Simulation summary

formula; symmetry; case; functional; remark; result
Zr₄S₃OH₄Br₄; R3m, no. 160; -; evGW@r²SCAN; -; calculated energy gap 3.88 eV
W₄S₄TeSe₃; Cm, no. 8; -; r²SCAN+D3(BJ); -; calculated energy gap 0.68 eV
CdZnSiO₄; Cm, no. 8; gold-on-zinc substitution (Au_Zn) (3-fold site), 1 in every 4 substituted; AM05; doubtful: it includes the strain energy of another functional's geometry; substitution energy 4.29 eV
NpPd₂Si₂(1 0 0) surface; I4/mmm, no. 139; thickness t = 6.0 Å; PBEsol+SOC; not the ground state; surface energy σ 1.84 J/m^2
Ca₂BiTaO₆; R3̄, no. 148; neutral oxygen self-interstitial (Oᵢ), 30-atom supercell, referenced to the pure elements; LAK; doubtful: it includes the strain energy of another functional's geometry; energy of formation 0.16 eV
RaSrCdSb₂(0 1 0) surface; Cmc2₁, no. 36; thickness t = 9.4 Å; GGA-PBEsol; -; calculated energy gap 0.36 eV
NbVSe₄; C2/m, no. 12; -; HSE06+D3(BJ); -; max. atomic spin moment ms 1.701 μB
Pb₄Sn₂Se₅Te; P3m1, no. 156; neutral selenium vacancy defect (Vac_Se) (site 5 of 5), 36-atom supercell, referenced to the pure elements; MACE-MPA-0 (machine-learned potential); -; energy of formation 1.82 eV
Ag₂Cu₃(1 0 1) surface; P4/mmm, no. 123; thickness t = 8.3 Å; r2SCAN meta-GGA; -; surface energy σ 1.43 J/m^2
Ba₂MgS₂I₂; I4/mmm, no. 139; -; HSE06 hybrid DFT; -; calculated energy gap 3.26 eV
Sr₂Au₃Ga₄Bi; C222, no. 21; zinc-on-gold substitution (Zn_Au) (5-fold site), 1 in every 9 substituted; HSE06 hybrid DFT; -; N(E) within ~0.4 eV of EF 0.308 states/eV per atom
YHOSe(1 0 0) surface; P2₁/m, no. 11; thickness t = 10.3 Å; r2SCAN meta-GGA; -; ionisation energy 5.50 eV